GaTaSe4 in Cmmm by PBEsol -> electronic density of states near the Fermi level (within about 0.2 eV) 0.196 states/eV per atom
BaY2Zr in P-6m2 by PBE+SOC -> electronic density of states near the Fermi level (within about 0.2 eV) 1.338 states/eV per atom
L10 TiGa in P4/mmm by PBEsol -> electronic density of states near the Fermi level (within about 0.2 eV) 0.703 states/eV per atom, mean Fermi speed 4.222 10⁵ m/s
Co4N in Pm-3m, at the lattice parameters of Mn4N by PBEsol -> electronic density of states near the Fermi level (within about 0.2 eV) 1.339 states/eV per atom, electron spin polarization in an energy window around EF -79.99 %, VRH shear modulus G 105.9 GPa, polycrystalline Young's modulus (Hill) 275.9 GPa, elastic constant C11 430.2 GPa, elastic constant C12 135.9 GPa
Sc3TiN4 in Pm-3m, -1.5% biaxial strain in the (110) plane by PBE (remark: doubtful) -> electronic density of states near the Fermi level (within about 0.2 eV) 0.164 states/eV per atom
Ta3As5 in Pmmm, under 8 GPa pressure by PBE -> electronic density of states near the Fermi level (within about 0.2 eV) 0.530 states/eV per atom
Ti3VSi4 in Pmmm by PBEsol -> electronic density of states near the Fermi level (within about 0.2 eV) 0.620 states/eV per atom
Au2Cu2InBi in I4mm by r2SCAN -> electronic density of states near the Fermi level (within about 0.2 eV) 0.321 states/eV per atom
TaSe2, 2D sheet by PBEsol -> electronic density of states near the Fermi level (within about 0.2 eV) 0.609 states/eV per atom
GeSi3C3Sn in P3m1 by LDA -> electronic density of states near the Fermi level (within about 0.2 eV) 0.161 states/eV per atom
PtCoNi2 in R3m by PBE -> electronic density of states near the Fermi level (within about 0.2 eV) 1.313 states/eV per atom, mean Fermi speed 2.863 10⁵ m/s, electron spin polarization in an energy window around EF -72.44 %, largest atomic spin magnetic moment 1.830 μB, orientationally averaged unscreened plasma frequency 6.147 eV, intraband plasma energy for polarisation parallel to the basal plane 6.636 eV
CdHfO2Se in P4/mmm by LAK -> electronic density of states near the Fermi level (within about 0.2 eV) 0.157 states/eV per atom
Au4SnBi in R3, under 8 GPa pressure by PBE -> electronic density of states near the Fermi level (within about 0.2 eV) 0.335 states/eV per atom
Na2Ti2Sb2O in I4/mmm by PBE -> electronic density of states near the Fermi level (within about 0.2 eV) 0.547 states/eV per atom, electron spin polarization in an energy window around EF -12.38 %, largest atomic spin magnetic moment 0.148 μB
ThCd2 in P6/mmm by LDA (remark: doubtful) -> electronic density of states near the Fermi level (within about 0.2 eV) 0.823 states/eV per atom, mean Fermi speed 4.445 10⁵ m/s
PtPd3SiGe3 in Pm, -2% biaxial strain in the (001) plane by PBE -> electronic density of states near the Fermi level (within about 0.2 eV) 0.280 states/eV per atom, E(ε) − E(0) 7.871 meV atom⁻¹, average of the two in-plane principal stresses (tension taken as positive) -3.932 GPa
SnSeTe in P-3m1 by LDA -> electronic density of states near the Fermi level (within about 0.2 eV) 0.474 states/eV per atom
W3Ru3P2 in Pm by PBE -> electronic density of states near the Fermi level (within about 0.2 eV) 0.698 states/eV per atom
RuPtInSb in Cm, +2.4% biaxial strain in the (001) plane by r2SCAN -> electronic density of states near the Fermi level (within about 0.2 eV) 0.441 states/eV per atom, E(ε) − E(0) 16.49 meV atom⁻¹, average of the two in-plane principal stresses (tension taken as positive) 5.423 GPa
Na6CS in P-6m2 by PBEsol -> electronic density of states near the Fermi level (within about 0.2 eV) 0.227 states/eV per atom
HfCrFe2 in P4/mmm, -1.2% [001] uniaxial strain by PBEsol -> electronic density of states near the Fermi level (within about 0.2 eV) 1.111 states/eV per atom, mean Fermi speed 2.064 10⁵ m/s, E(ε) − E(0) 1.509 meV atom⁻¹, σ_uniaxial (tensile > 0) -2.897 GPa
AlB3N2Sb2 in P3m1, under 1 GPa pressure by PBE -> electronic density of states near the Fermi level (within about 0.2 eV) 0.222 states/eV per atom
IrRhNiAl3 in P3m1 by vdW-DF-cx -> electronic density of states near the Fermi level (within about 0.2 eV) 0.538 states/eV per atom
dyscrasite (Ag3Sb) in Pmm2, under +4.5% shear between [001] and [010] by LDA -> electronic density of states near the Fermi level (within about 0.2 eV) 0.290 states/eV per atom, mean Fermi speed 9.430 10⁵ m/s, E(ε) − E(0) 3.740 meV atom⁻¹, stress in shear 1.420 GPa